RbKLiTiOF₅ (Imm2, orthorhombic) by r²SCAN -> volume per atom 13 Å3/atom
LaRhGe (I4₁md, tetragonal) by GGA-PBEsol -> E_form -0.9 eV atom⁻¹
Ta₄GaZnC₂ (P6̄m2, hexagonal) by PET-OMat-S (machine-learned potential) -> lowest optical phonon frequency at Γ (imaginary shown as negative) 52.62 cm⁻¹
KNbO3 (Amm2) by r²SCAN -> cell length a 3.966 angstrom, b-axis length 5.715 angstrom, cell parameter along the c axis 5.741 angstrom, ρ 4.594 g/cm^3, mean nearest-neighbor separation 2.071 angstrom, shortest Nb–X distance (X in the first shell) 1.873 angstrom [experiment: a = 4.007 Å (perovskite, on the paper's own axes), density 4.64 g/cm³ (rhombic)]
ZrTaSi2 (Pmc21) by TM -> E_form -0.8 eV atom⁻¹
PtAg (P3̄m1, trigonal), on the lattice of AuAg by GGA-PBEsol -> calculated bandgap 0.0 eV
SnSi3Ge4 (R3m) by r²SCAN (remark: without LO-TO splitting) -> highest optical phonon frequency at Γ 404 cm⁻¹
ordered Cs₀.₅Rb₀.₅K₂TeH (I4/mmm, tetragonal), -4.5% uniaxial strain along [110] by M08-SO -> calculated min. direct gap 4.605 eV